Calculated properties

- low-density non-crystalline InGaZnO4 (mass density 4.75 g/cm³), O atom (bonded to 2 In and 2 Ga; 3.58 Å from the defect) at an O vacancy (charge 0; the missing O was bonded to 3 In; nearest metals In at 1.9 Å, In at 2.1 Å, In at 2.4 Å, Ga at 3.3 Å and Ga at 3.6 Å): HSE06 on r²SCAN geometries (remark: such values missed their lab check; a learned potential made the glass) ¹⁷O NMR quadrupolar coupling parameter C_Q 3.07 MHz